Compound, System, Functional, Remark, Shortest bond from adsorbate Mo to surface Mo [Å], Shortest bond from adsorbate Br to surface Mo [Å], Shortest bond from adsorbate O to surface Mo [Å], Longest Mo-Br bond length within the adsorbate [Å], Longest Mo-O bond length within the adsorbate [Å]
adsorbed MoO2Br2 on Mo(110) with preadsorbed H at 5.3 atoms/nm², 1.12 nm² cell, rev-vdW-DF2, it may split as it lands, 2.44, 2.75, 2.05, 2.79, 2.14